TASK run on Al4BAs5 [R3m, No. 160] finished: hole conductivity effective mass (directional harmonic mean) = 0.239 m0
TASK run on Cd3AsBr2Cl [Pm, No. 6] finished: hole conductivity effective mass (directional harmonic mean) = 0.354 m0
PBEsol run on ordered Rb0.75K0.25H [Pm-3m, No. 221] finished: hole conductivity effective mass (directional harmonic mean) = 0.795 m0, Hill-averaged shear modulus GH = 9.48 GPa, VRH-averaged elastic modulus E = 22.83 GPa, stiffness matrix element C11 = 28.83 GPa, stiffness matrix element C12 = 4.92 GPa, stiffness matrix element C44 = 8.11 GPa
r2SCAN run on ordered Ga0.2Al0.8P [I-4, No. 82] finished: hole conductivity effective mass (directional harmonic mean) = 0.337 m0
LDA (VWN) run on BaSn2S3 [I4/mmm, No. 139] finished: hole conductivity effective mass (directional harmonic mean) = 0.126 m0
HSE06 run on CuAuHgSiSe4 [I-4, No. 82] finished: hole conductivity effective mass (directional harmonic mean) = 0.192 m0
r2SCAN run on CsNaGe2H6 [Pm, No. 6] (remark: doubtful) finished: hole conductivity effective mass (directional harmonic mean) = 1.341 m0
PBEsol run on AlAgSeS [P3m1, No. 156] finished: hole conductivity effective mass (directional harmonic mean) = 0.644 m0, Hill-averaged shear modulus GH = 28.27 GPa, VRH-averaged elastic modulus E = 75.81 GPa, stiffness matrix element C11 = 116.8 GPa, stiffness matrix element C12 = 51.83 GPa
LDA run on magnesium boronitride [P4/mmm, No. 123] (remark: doubtful: the gap is so narrow that the bands may be inverted) finished: hole conductivity effective mass (directional harmonic mean) = 1.045 m0
PBEsol+D3(BJ) run on ordered AlAs0.8Sb0.2 [I-4m2, No. 119] (remark: doubtful) finished: hole conductivity effective mass (directional harmonic mean) = 0.239 m0
r²SCAN+rVV10 run on Ga2Al2BAs5 [R3m, No. 160] finished: hole conductivity effective mass (directional harmonic mean) = 0.154 m0
AM05 run on NaAuSnSe2 [P2/c] finished: hole conductivity effective mass (directional harmonic mean) = 0.445 m0
PBEsol+U run on Cd3Mn2SeTe4 [I-4m2, No. 119] (remark: not the ground state) finished: hole conductivity effective mass (directional harmonic mean) = 0.156 m0, largest single-site spin moment (m_max) = 4.594 Bohr magnetons
r2SCAN run on SrCaSn2O6 [Imm2, No. 44] (remark: doubtful) finished: hole conductivity effective mass (directional harmonic mean) = 1.870 m0
r2SCAN run on LuScCu2O2Te2 [P4mm] finished: hole conductivity effective mass (directional harmonic mean) = 0.450 m0
LDA run on YPb2NbO6 [C2/m] finished: hole conductivity effective mass (directional harmonic mean) = 0.719 m0